Calculated properties

According to a collision-limit estimate on ωB97M-V//PBE0-D3(BJ), the gas-phase reaction ZnHBr → ZnH + Br (remark: not checked against measurements) has an upper bound on log10(k∞/s⁻¹) at 200 °C of -27.0, an upper bound on log10(k∞/s⁻¹) at 300 °C of -19.5 and an upper bound on log10(k∞/s⁻¹) at 400 °C of -14.3.
According to a collision-limit estimate on r2SCAN-D4//PBE0-D3(BJ), the gas-phase reaction HfCp2(OiPr)2 → HfCp2(OiPr) + OiPr (remark: not checked against measurements) has an upper bound on log10(k∞/s⁻¹) at 200 °C of -24.3, an upper bound on log10(k∞/s⁻¹) at 300 °C of -16.5 and an upper bound on log10(k∞/s⁻¹) at 400 °C of -11.0.
At the a collision-limit estimate on r2SCAN-D4//PBE0-D3(BJ) level, the gas-phase reaction GeH2(OH2) → GeH2 + H2O (remark: not checked against measurements) shows an upper bound on log10(k∞/s⁻¹) at 200 °C of 9.3, an upper bound on log10(k∞/s⁻¹) at 300 °C of 10.4 and an upper bound on log10(k∞/s⁻¹) at 400 °C of 11.2.
At the a collision-limit estimate on PBE0-D3(BJ) level, the gas-phase reaction BH2(SiMe3) → BH2 + SiMe3 (remark: not checked against measurements) shows an upper bound on log10(k∞/s⁻¹) at 200 °C of -20.9, an upper bound on log10(k∞/s⁻¹) at 300 °C of -14.2 and an upper bound on log10(k∞/s⁻¹) at 400 °C of -9.5.
At the a collision-limit estimate on r2SCAN-D4//PBE0-D3(BJ) level, the gas-phase reaction GeH3(NHMe) → GeH3 + NHMe (remark: not checked against measurements) shows an upper bound on log10(k∞/s⁻¹) at 200 °C of -14.1, an upper bound on log10(k∞/s⁻¹) at 300 °C of -8.5 and an upper bound on log10(k∞/s⁻¹) at 400 °C of -4.5.
At the a collision-limit estimate on ωB97M(2)//PBE0-D3(BJ) level, the gas-phase reaction Cu(Me-amd)2 → Cu(Me-amd) + Me-amd (Me-amd: N,N'-dimethylacetamidinato) (remark: not checked against measurements) shows an upper bound on log10(k∞/s⁻¹) at 200 °C of -9.4, an upper bound on log10(k∞/s⁻¹) at 300 °C of -4.3 and an upper bound on log10(k∞/s⁻¹) at 400 °C of -0.7.
At the a collision-limit estimate on CCSD(T)//PBE0-D3(BJ) level, the gas-phase reaction Ti(C5Me5)(OMe)3 → Ti(OMe)3 + C5Me5 (remark: not checked against measurements) shows an upper bound on log10(k∞/s⁻¹) at 200 °C of -11.0, an upper bound on log10(k∞/s⁻¹) at 300 °C of -5.0 and an upper bound on log10(k∞/s⁻¹) at 400 °C of -0.9.
According to a collision-limit estimate on ωB97M-V//PBE0-D3(BJ), the gas-phase reaction Ge(SiMe3)4 → Ge(SiMe3)3 + SiMe3 (remark: not checked against measurements) has an upper bound on log10(k∞/s⁻¹) at 200 °C of -13.3, an upper bound on log10(k∞/s⁻¹) at 300 °C of -7.2 and an upper bound on log10(k∞/s⁻¹) at 400 °C of -2.9.
According to a collision-limit estimate on r2SCAN-D4//PBE0-D3(BJ), the gas-phase reaction Al(nBu)Cl2 → AlCl2 + nBu (remark: not checked against measurements) has an upper bound on log10(k∞/s⁻¹) at 200 °C of -13.8, an upper bound on log10(k∞/s⁻¹) at 300 °C of -7.8 and an upper bound on log10(k∞/s⁻¹) at 400 °C of -3.7.
According to a collision-limit estimate on ωB97M-V//PBE0-D3(BJ), the gas-phase reaction Pb(OH)3 → Pb(OH)2 + OH (remark: not checked against measurements) has an upper bound on log10(k∞/s⁻¹) at 200 °C of 6.9, an upper bound on log10(k∞/s⁻¹) at 300 °C of 8.6 and an upper bound on log10(k∞/s⁻¹) at 400 °C of 9.8.
According to a collision-limit estimate on ωB97M(2)//PBE0-D3(BJ), the gas-phase reaction MoO2(tBu-amd)2 → MoO(tBu-amd)2 + O (tBu-amd: N,N'-di-tert-butylacetamidinato) (remark: not checked against measurements; the functionals disagree widely) has an upper bound on log10(k∞/s⁻¹) at 200 °C of -41.6, an upper bound on log10(k∞/s⁻¹) at 300 °C of -31.3 and an upper bound on log10(k∞/s⁻¹) at 400 °C of -24.1.
At the a collision-limit estimate on r2SCAN-D4//PBE0-D3(BJ) level, the gas-phase reaction SnH3(OSiMe3) → SnH3 + OSiMe3 (remark: not checked against measurements) shows an upper bound on log10(k∞/s⁻¹) at 200 °C of -23.0, an upper bound on log10(k∞/s⁻¹) at 300 °C of -15.8 and an upper bound on log10(k∞/s⁻¹) at 400 °C of -10.8.
At the a collision-limit estimate on CCSD(T)//PBE0-D3(BJ) level, the gas-phase reaction ZnClI → ZnCl + I (remark: not checked against measurements) shows an upper bound on log10(k∞/s⁻¹) at 200 °C of -19.0, an upper bound on log10(k∞/s⁻¹) at 300 °C of -12.8 and an upper bound on log10(k∞/s⁻¹) at 400 °C of -8.5.
According to a collision-limit estimate on ωB97M(2)//PBE0-D3(BJ), the gas-phase reaction Ta(CF3)F4 → Ta(CF3)F3 + F (remark: not checked against measurements) has an upper bound on log10(k∞/s⁻¹) at 200 °C of -45.7, an upper bound on log10(k∞/s⁻¹) at 300 °C of -34.6 and an upper bound on log10(k∞/s⁻¹) at 400 °C of -26.9.
At the a collision-limit estimate on ωB97M(2)//PBE0-D3(BJ) level, the gas-phase reaction [Al(SH)3]2 → 2 Al(SH)3 (remark: not checked against measurements) shows an upper bound on log10(k∞/s⁻¹) at 200 °C of 4.0, an upper bound on log10(k∞/s⁻¹) at 300 °C of 6.6 and an upper bound on log10(k∞/s⁻¹) at 400 °C of 8.5.
At the a collision-limit estimate on PBE0-D3(BJ) level, the gas-phase reaction AlCl2(OEt) → AlCl2 + OEt (remark: not checked against measurements) shows an upper bound on log10(k∞/s⁻¹) at 200 °C of -29.4, an upper bound on log10(k∞/s⁻¹) at 300 °C of -20.9 and an upper bound on log10(k∞/s⁻¹) at 400 °C of -14.9.
At the a collision-limit estimate on r2SCAN-D4//PBE0-D3(BJ) level, the gas-phase reaction RuCpI(CO)2 → RuCp(CO)2 + I (remark: not checked against measurements) shows an upper bound on log10(k∞/s⁻¹) at 200 °C of -8.7, an upper bound on log10(k∞/s⁻¹) at 300 °C of -4.2 and an upper bound on log10(k∞/s⁻¹) at 400 °C of -1.0.
At the a collision-limit estimate on PBE0-D3(BJ) level, the gas-phase reaction AlMe2(OiPr) → AlMe(OiPr) + Me (remark: not checked against measurements) shows an upper bound on log10(k∞/s⁻¹) at 200 °C of -18.6, an upper bound on log10(k∞/s⁻¹) at 300 °C of -12.2 and an upper bound on log10(k∞/s⁻¹) at 400 °C of -7.7.
At the a collision-limit estimate on ωB97M-V//PBE0-D3(BJ) level, the gas-phase reaction [InH2Et]2 → 2 InH2Et (remark: not checked against measurements) shows an upper bound on log10(k∞/s⁻¹) at 200 °C of 8.7, an upper bound on log10(k∞/s⁻¹) at 300 °C of 10.7 and an upper bound on log10(k∞/s⁻¹) at 400 °C of 12.0.
According to a collision-limit estimate on CCSD(T)//PBE0-D3(BJ), the gas-phase reaction ZnHF → ZnF + H (remark: not checked against measurements) has an upper bound on log10(k∞/s⁻¹) at 200 °C of -21.8, an upper bound on log10(k∞/s⁻¹) at 300 °C of -15.1 and an upper bound on log10(k∞/s⁻¹) at 400 °C of -10.4.
According to a collision-limit estimate on ωB97M-V//PBE0-D3(BJ), the gas-phase reaction GaMe2(OPh) → GaMe2 + OPh (remark: not checked against measurements) has an upper bound on log10(k∞/s⁻¹) at 200 °C of -18.5, an upper bound on log10(k∞/s⁻¹) at 300 °C of -11.9 and an upper bound on log10(k∞/s⁻¹) at 400 °C of -7.3.
According to a collision-limit estimate on ωB97M(2)//PBE0-D3(BJ), the gas-phase reaction Sb(OMe)3 → Sb(OMe)2 + OMe (remark: not checked against measurements) has an upper bound on log10(k∞/s⁻¹) at 200 °C of -16.8, an upper bound on log10(k∞/s⁻¹) at 300 °C of -10.6 and an upper bound on log10(k∞/s⁻¹) at 400 °C of -6.3.
According to a collision-limit estimate on ωB97M-V//PBE0-D3(BJ), the gas-phase reaction P(NHMe)3 → P(NHMe)2 + NHMe (remark: not checked against measurements) has an upper bound on log10(k∞/s⁻¹) at 200 °C of -15.9, an upper bound on log10(k∞/s⁻¹) at 300 °C of -9.7 and an upper bound on log10(k∞/s⁻¹) at 400 °C of -5.3.
According to a collision-limit estimate on ωB97M-V//PBE0-D3(BJ), the gas-phase reaction Al(OSiMe3)3 → Al(OSiMe3)2 + OSiMe3 (remark: not checked against measurements) has an upper bound on log10(k∞/s⁻¹) at 200 °C of -42.3, an upper bound on log10(k∞/s⁻¹) at 300 °C of -31.3 and an upper bound on log10(k∞/s⁻¹) at 400 °C of -23.5.